Calculated properties

* LaRbSe2 in P63/mmc: r²SCAN+rVV10 shifted to the HSE06 gap E_onset (direct absorption, α = 1/μm) 3.39 eV, calculated excess of the optical onset over the energy gap 0.33 eV, E_onset (direct absorption, α = 10/μm) 3.49 eV, 589 nm absorption coefficient due to k-conserving transitions 0.00 per μm, ideal solar cell efficiency for a 0.5 μm thick absorber with direct absorption only 1.6 %
* Mg3Ba4H14 in P-62m: r²SCAN shifted to the HSE06 gap E_onset (direct absorption, α = 1/μm) 4.25 eV, calculated excess of the optical onset over the energy gap 0.62 eV, E_onset (direct absorption, α = 10/μm) 4.55 eV, 589 nm absorption coefficient due to k-conserving transitions 0.00 per μm, ideal solar cell efficiency for a 0.5 μm thick absorber with direct absorption only 0.0 %
* GdAt2Br in C2/m: r²SCAN+rVV10 shifted to the HSE06 gap E_onset (direct absorption, α = 1/μm) 3.36 eV, calculated excess of the optical onset over the energy gap 0.27 eV, E_onset (direct absorption, α = 10/μm) 4.27 eV, 589 nm absorption coefficient due to k-conserving transitions 0.00 per μm, ideal solar cell efficiency for a 0.5 μm thick absorber with direct absorption only 1.9 %
* Co(IO3)2·4H2O in P21/c: r²SCAN+rVV10 shifted to the HSE06 gap E_onset (direct absorption, α = 1/μm) 4.83 eV, calculated excess of the optical onset over the energy gap 0.64 eV, E_onset (direct absorption, α = 10/μm) 6.04 eV, 589 nm absorption coefficient due to k-conserving transitions 0.00 per μm, ideal solar cell efficiency for a 0.5 μm thick absorber with direct absorption only 0.0 %